Computed values

Within r²SCAN+U+rVV10, BaNi2Fe8O13(TeO3)2 [R3] is found to have an enthalpy of formation of -1.64 eV/atom.
Hf1 Nb2 O5 [P-1] was studied in r2SCAN, where its ρ_calc equals 6.71 g/cm^3, its energy above the lowest-energy combination of other phases equals 90 meV/atom and its cohesive energy (E_coh) equals 7.13 eV/atom.
Within r2SCAN, Hf1 Mg1 Mn2 [Pmc21] is found to have a ρ_calc of 7.38 g/cm^3, an energy above the lowest-energy combination of other phases of 70 meV/atom, a cohesive energy (E_coh) of 3.71 eV/atom and a total density of states (TDOS) at EF of 0.69 per eV per atom.
Within r²SCAN+D4, Hg2 Ti1 (11-22) [P6/mmm] is found to have a surface energy σ of 0.96 J/m^2.
Within r2SCAN, Ga1 Si1 W1 [Cmce] is found to have a ρ_calc of 10.25 g/cm^3, an energy above the lowest-energy combination of other phases of 147 meV/atom, a cohesive energy (E_coh) of 5.21 eV/atom and a total density of states (TDOS) at EF of 0.39 per eV per atom.
O4 Si1 V2 [Fddd] was studied in PBEsol+DMFT at 600 K, paramagnetic, where its largest instantaneous local magnetic moment along one axis from DMFT equals 2.98 μ_B, its DMFT long-time local moment along one axis in the paramagnetic state, maximum over sites equals 2.91 μ_B and its PM-phase electronic gap within DMFT equals 2.5 eV.
Fe2 Ge2 Ho2 N1 [C2/m] was studied in r2SCAN, where its V/N equals 16.1 Å³/atom.
Within HSE06+D3, CoHfS3 [P21/m] (remark: the magnetic order is undecided) is found to have a magnetic moment of 0.00 μB per atom.
Experiment gives LiCl (Fm-3m) a shear modulus of 19.23 GPa (NaCl structure, polycrystal, 298 K, Voigt-Reuss-Hill average of single-crystal constants, from single-crystal elastic constants) and a Young's modulus of 47.97 GPa (NaCl structure, polycrystal, 298 K, Voigt-Reuss-Hill average of single-crystal constants, from single-crystal elastic constants). Within r²SCAN+rVV10, B1 LiCl is found to have a shear modulus of 26 GPa and a Young's modulus E of 62 GPa.
Ba2 Bi1 Ge2 [P21/m] was studied in r2SCAN, where its ρ_calc equals 6.02 g/cm^3, its energy above the lowest-energy combination of other phases equals 97 meV/atom, its cohesive energy (E_coh) equals 3.54 eV/atom and its total density of states (TDOS) at EF equals 0.32 per eV per atom.
Within r²SCAN+U, Bi1 Cu1 O3 [Fd-3m] is found to have a ρ_calc of 8.54 g/cm^3, an energy above the lowest-energy combination of other phases of 427 meV/atom and a total density of states (TDOS) at EF of 0.30 per eV per atom.
AlSi4C4N [R3m] was studied in r2SCAN, where its enthalpy of formation equals -0.54 eV/atom.
Within r²SCAN+rVV10, MnCo2As2 [I4/mmm] is found to have a V/N of 15.2 Å³/atom.
Ga2 Ge1 P4 Zn1 [I-4] was studied in DD-RSH-CAM with spin-orbit coupling, where its theoretical lowest direct band-to-band transition energy minus band gap in DD-RSH-CAM equals 0.18 eV.
Within r²SCAN+rVV10, Bi1 In1 Nb3 [P-6m2] is found to have a magnetic moment of 0.16 μB per atom.
Within r2SCAN, Mg4 Na1 [Pbcm] is found to have a ρ_calc of 1.56 g/cm^3, a cohesive energy (E_coh) of 1.57 eV/atom and a total density of states (TDOS) at EF of 0.39 per eV per atom.
Ge1 O1 S4 V3 [Pbam] was studied in r²SCAN+rVV10, where its V/N equals 16.4 Å³/atom.
Within r2SCAN, In1 N3 W1 [C2/m] is found to have a V/N of 13.5 Å³/atom.
Au1 Ru1 Ta2 [Pmm2] was studied in r2SCAN, where its magnetic moment equals 0.00 μB per atom.
Na5Hf3Ti4Te14 [R-3m] was studied in r2SCAN, where its enthalpy of formation equals -0.98 eV/atom.
Within r²SCAN+U+rVV10, MnNbP2O6 [P-6c2] (remark: the magnetic order is undecided) is found to have a maximum local magnetic moment of 4.30 μ_B and a magnetisation μ0M of 0.00 T.
Within r²SCAN+rVV10, C1 N3 P1 [R-3c] is found to have a ρ_calc of 4.09 g/cm^3, an energy above the lowest-energy combination of other phases of 341 meV/atom and a cohesive energy (E_coh) of 5.05 eV/atom.
Al1 Co3 Mn2 (131) [Cmmm] was studied in r2SCAN, where its work function φ equals 4.60 eV.
Within r²SCAN+rVV10, Sc2Zr4O8Se2S [P-3m1] is found to have a shear modulus of 48 GPa and a Young's modulus E of 122 GPa.
Bi2 Hf1 Ni1 O6 [P21/c] was studied in r²SCAN+U+rVV10, where its V/N equals 14.2 Å³/atom.
MgNb4FeGa18 [Cmmm] was studied in r2SCAN, where its V/N equals 15.8 Å³/atom.
Within r²SCAN+DMFT at 600 K with a fixed double counting, Ge2 Mn6 Si4 Ta3 Ti3 [P-62m] (double counting: fixed, bands: r2scan, kelvin: 600) is found to have a share of the density of states projected onto magnetic ions at the poorer gap edge in dynamical mean-field theory (0 if there is no gap or a wide band sets it) of 0.00 %.
Within r²SCAN+rVV10, Ag1 Ba1 Lu1 Te3 [P21/m] is found to have a magnetic moment of 0.00 μB per atom.
Mn3 Si1 Ti2 [P63/mmc] was studied in PBEsol, where its K0 equals 227 GPa.
Within r2SCAN, B2 Hf5 [Cmmm] is found to have an enthalpy of formation of -0.38 eV/atom.
MgSc2S4 [Fd-3m] was studied in r2SCAN, where its magnetic moment equals 0.00 μB per atom.
O6 Rh3 Sc1 [R-3] was studied in r2SCAN, where its enthalpy of formation equals -1.59 eV/atom.